formula & system & method & remark & per-cell infrared absorption intensity for light polarized normal to the surface [km/mol] \\
\hline
α-cristobalite SiO$_{2}$(101) surface with 4.9 single silanol groups per nm² & band of the rock of CH2 bonded to C and N (mixed with the rock of CH3 bonded to C; one mode per cell) at the reacting site before the step O-Hf(NEtMe)(OH)2* + H2O → O-Hf(OH)3* + HNEtMe (earlier: Hf(NEtMe)4 binds at O-H and loses NEtMe as HNEtMe, then H2O replaces the grafted group's NEtMe with OH, releasing HNEtMe (twice)), 1.6 nm² cell & DFT-PBEsol & not checked against measurements & 0.9 \\